{"compound": "gas-phase ligand exchange between HfCl4 and AlH3 to form HfHCl3 and AlH2Cl", "method": "collision-limit rate theory on ωB97M-V//ωB97X-D3(BJ)", "remark": "not checked against measurements; no saddle was found, and the real rate may be far lower", "log10 of an upper bound on the reaction probability per collision (100 °C, high-pressure limit)": -3.1, "log10 of an upper bound on the reaction probability per collision (200 °C, high-pressure limit)": -2.2, "log10 of an upper bound on the reaction probability per collision (300 °C, high-pressure limit)": -1.5, "log10 of an upper bound on the reaction probability per collision (400 °C, high-pressure limit)": -1.1}
{"compound": "gas-phase ligand exchange ScCp2Cl + AlH3 → ScHCp2 + AlH2Cl", "method": "collision-limit rate theory on ωB97M-V//ωB97X-D3(BJ)", "remark": "not checked against measurements; no saddle was found, and the real rate may be far lower; the pair may be trapped as a complex", "log10 of an upper bound on the reaction probability per collision (100 °C, high-pressure limit)": -6.5, "log10 of an upper bound on the reaction probability per collision (200 °C, high-pressure limit)": -5.0, "log10 of an upper bound on the reaction probability per collision (300 °C, high-pressure limit)": -4.0, "log10 of an upper bound on the reaction probability per collision (400 °C, high-pressure limit)": -3.3}
{"compound": "gas-phase ligand exchange RuCp2 + Al(CH3)3 → Ru(CH3)Cp + Al(CH3)2Cp", "method": "collision-limit rate theory on ωB97M-V//ωB97X-D3(BJ)", "remark": "not checked against measurements; no saddle was found, and the real rate may be far lower; one step's saddle wasn't found in DFT", "log10 of an upper bound on the reaction probability per collision (100 °C, high-pressure limit)": -39.2, "log10 of an upper bound on the reaction probability per collision (200 °C, high-pressure limit)": -30.3, "log10 of an upper bound on the reaction probability per collision (300 °C, high-pressure limit)": -24.6, "log10 of an upper bound on the reaction probability per collision (400 °C, high-pressure limit)": -20.5}
{"compound": "formation of Al(SiClF2)Cl2 from AlCl3 and SiF2 via gas-phase insertion", "method": "ωB97M-V//ωB97X-D3(BJ)", "remark": "not checked against measurements; no saddle was found, and the real rate may be far lower; may be far slower at low pressure", "log10 of an upper bound on the reaction probability per collision (400 °C, high-pressure limit)": -0.1}